Within HSE06 on r2SCAN geometries, an O atom (bonded to 1 In, 1 Ga and 2 Zn; 3.85 Å from the defect) at interstitial H (charge -1; as H on metal; nearest metals Zn at 1.6 Å, Ga at 2.0 Å, Zn at 2.2 Å, Zn at 2.8 Å and Ga at 2.9 Å) in melt-quenched amorphous InGaZnO4 (quench rate 3 K/ps) (remark: such values missed their lab check; a learned potential made the glass; usually not the lowest form at this charge) is found to have a nuclear quadrupole coupling constant C_Q of ¹⁷O of -2.55 MHz. An O atom (bonded to 3 In at 2.04 to 2.10 Å) in amorphous InGaZnO_x (In/Ga/Zn molar ratio 4/1/1) (defect-free, quenched sample 3) was studied in DFT (r2SCAN) (remark: such values missed their lab check; a learned potential made the glass), where its nuclear quadrupole coupling constant C_Q of ¹⁷O equals 4.92 MHz and its quadrupolar asymmetry equals 0.36. An O atom (bonded to 2 In and 1 Ga at 1.81 to 2.09 Å) in amorphous InGaZnO_x (In/Ga/Zn molar ratio 2/2/1) (defect-free, quenched sample 6) was studied in HSE06 on r2SCAN geometries (remark: such values missed their lab check; a learned potential made the glass), where its nuclear quadrupole coupling constant C_Q of ¹⁷O equals 5.47 MHz. An O atom (bonded to 2 In and 2 Zn; 3.13 Å from the defect) at an O vacancy holding one H (charge -1; as H on metal; the missing O was bonded to 3 In and 1 Zn; nearest metals Zn at 1.9 Å, In at 2.2 Å, In at 2.6 Å, In at 3.1 Å and Zn at 3.7 Å) in amorphous InGaZnO_x (In/Ga/Zn molar ratio 1/1/2) was studied in HSE06 on r2SCAN geometries (remark: such values missed their lab check; a learned potential made the glass; metals trap two of the electrons, and in HSE06 such forms are almost never as stable as charge +1; includes a lasting rearrangement of the glass), where its nuclear quadrupole coupling constant C_Q of ¹⁷O equals -2.28 MHz. Within DFT (r2SCAN), an O atom (bonded to 3 In and 1 Ga; 2.97 Å from the defect) at an O vacancy holding one H (charge +1; as H on metal; the missing O was bonded to 2 In and 1 Ga; nearest metals In at 2.1 Å, In at 2.1 Å, Ga at 2.8 Å, Zn at 3.7 Å and Ga at 3.9 Å) in amorphous InGaZnO_x (In/Ga/Zn molar ratio 2/1/1) (remark: such values missed their lab check; a learned potential made the glass; includes a lasting rearrangement of the glass) is found to have a nuclear quadrupole coupling constant C_Q of ¹⁷O of -3.38 MHz and a quadrupolar asymmetry of 0.28. Within LAK on r2SCAN geometries, an O atom (bonded to 4 Zn; 3.61 Å from the defect) at interstitial H (charge -1; as H on metal; nearest metals Ga at 1.5 Å, Zn at 2.2 Å, Zn at 2.3 Å, Zn at 2.9 Å and Zn at 3.4 Å) in amorphous gallium zinc oxide with an atomic Ga:Zn ratio of 1:2 (remark: such values missed their lab check; a learned potential made the glass; usually not the lowest form at this charge) is found to have a nuclear quadrupole coupling constant C_Q of ¹⁷O of -1.93 MHz. An O atom (bonded to 2 In and 2 Zn; 3.37 Å from the defect) at interstitial H (charge -1; as a hydroxyl; nearest metals Zn at 2.3 Å, Zn at 2.6 Å, Zn at 2.6 Å, Zn at 2.6 Å and Zn at 2.7 Å) in amorphous indium zinc oxide with an atomic In:Zn ratio of 1:2 was studied in DFT (r2SCAN) (remark: such values missed their lab check; a learned potential made the glass; it may ionize in a larger cell; metals trap two of the electrons, and in HSE06 such forms are almost never as stable as charge +1), where its nuclear quadrupole coupling constant C_Q of ¹⁷O equals 1.31 MHz and its quadrupolar asymmetry equals 0.61. Within HSE06 on r2SCAN geometries, an O atom (bonded to 1 In and 2 Ga; to 2 In and 2 Ga without the defect; 2.01 Å from the defect) at interstitial H (charge -1; as a hydroxyl; nearest metals Ga at 2.5 Å, In at 2.5 Å, Ga at 2.5 Å, Ga at 2.8 Å and In at 2.9 Å) in amorphous In-Ga oxide (In:Ga = 1:5) (remark: such values missed their lab check; a learned potential made the glass; metals trap two of the electrons, and in HSE06 such forms are almost never as stable as charge +1) is found to have a nuclear quadrupole coupling constant C_Q of ¹⁷O of 5.30 MHz. An O atom (bonded to 2 In and 1 Ga at 1.83 to 2.20 Å) in amorphous indium gallium oxide with an atomic In:Ga ratio of 1:1 (defect-free, quenched sample 2) was studied in r2SCAN with semicore states (remark: such values missed their lab check; a learned potential made the glass), where its nuclear quadrupole coupling constant C_Q of ¹⁷O equals 4.74 MHz. Within HSE06 on r2SCAN geometries, an O atom (bonded to 2 In and 1 Ga at 1.81 to 2.16 Å) in amorphous InGaZnO_x (In/Ga/Zn molar ratio 10/1/1) (defect-free, quenched sample 4) (remark: such values missed their lab check; a learned potential made the glass) is found to have a nuclear quadrupole coupling constant C_Q of ¹⁷O of 4.32 MHz. Within r2SCAN with semicore states, an O atom (bonded to 3 Ga at 1.84 to 2.25 Å) in amorphous Ga2O3 (defect-free, quenched sample 4) (remark: such values missed their lab check; a learned potential made the glass) is found to have a nuclear quadrupole coupling constant C_Q of ¹⁷O of 6.07 MHz. An O atom (neighbours Ga at 1.86 Å (which has 4 O), Ga at 1.92 Å (4 O), Ga at 1.95 Å (3 O); 2.98 Å from the defect) at an O vacancy (charge 0; the missing O was bonded to 2 Ga and 1 Zn; nearest metals Ga at 1.6 Å, Ga at 1.7 Å, Zn at 1.8 Å, Ga at 3.7 Å and Zn at 3.9 Å) in amorphous In-Ga-Zn oxide (In:Ga:Zn = 1:3:2) was studied in DFT (r2SCAN) (remark: such values missed their lab check; a learned potential made the glass), where its nuclear quadrupole coupling constant C_Q of ¹⁷O equals 5.81 MHz and its quadrupolar asymmetry equals 0.23. An O atom (bonded to 3 In; 3.61 Å from the defect) at interstitial H (charge -1; as a hydroxyl; nearest metals In at 2.7 Å, In at 2.8 Å, In at 2.9 Å, In at 3.0 Å and In at 3.1 Å) in amorphous In2O3 was studied in HSE06 on r2SCAN geometries (remark: such values missed their lab check; a learned potential made the glass; it may ionize in a larger cell; metals trap two of the electrons, and in HSE06 such forms are almost never as stable as charge +1), where its nuclear quadrupole coupling constant C_Q of ¹⁷O equals 5.32 MHz. An O atom (bonded to 3 Ga at 1.80 to 2.09 Å) in amorphous gallium zinc oxide with an atomic Ga:Zn ratio of 5:1 (defect-free, quenched sample 2) was studied in DFT (r2SCAN) (remark: such values missed their lab check; a learned potential made the glass), where its nuclear quadrupole coupling constant C_Q of ¹⁷O equals 6.04 MHz and its quadrupolar asymmetry equals 0.32. An O atom (bonded to 3 Ga at 1.86 to 1.93 Å) in amorphous indium gallium oxide with an atomic In:Ga ratio of 1:2 (defect-free, quenched sample 2) was studied in r2SCAN with semicore states (remark: such values missed their lab check; a learned potential made the glass), where its nuclear quadrupole coupling constant C_Q of ¹⁷O equals 5.48 MHz. Within HSE06 on r2SCAN geometries, an O atom (bonded to 3 In at 2.07 to 2.14 Å) in amorphous InGaZnO_x (In/Ga/Zn molar ratio 3/1/2) (defect-free, quenched sample 1) (remark: such values missed their lab check; a learned potential made the glass) is found to have a nuclear quadrupole coupling constant C_Q of ¹⁷O of 5.24 MHz.